First-principles data

| Crystal | Space group | Functional | Incompressibility [GPa] |
|---|---|---|---|
| chalcopyrite BeGeAs2 | - | PET-MAD-S 1.6 (machine-learned potential) | 70 |
| ZrSnSiGeO8 | I-4m2 | BLYP | 153 |
| SrPdCuGe2 | I-4m2 | PET-OMAD-S (machine-learned potential) | 80 |
| La2BiTe | I41/amd | PET-MAD-S 1.6 (machine-learned potential) | 48 |
| Sc2BiSbTe6 | Pm | rVV10 | 34 |
| W4Co8Ni3Pt | I4/mmm | MACE-MPA-0 (machine-learned potential) | 263 |
| V2WSiGe5 | P1 | MACE-MPA-0 (machine-learned potential) | 174 |
| NiPd5Fe2 | I4/mmm | EAM (force field) | 184 |
| Sc4GeO8 | C2/m | rigid-ion Morse (force field) | 133 |
| Zr4PdAu | P4/mmm | PET-OMat-S (machine-learned potential) | 114 |
| Y3ScAg2 | P4/mmm | PET-MAD-S 1.6 (machine-learned potential) | 55 |
| Ag5SnSe6 | C2/m | PET-OMat-S (machine-learned potential) | 46 |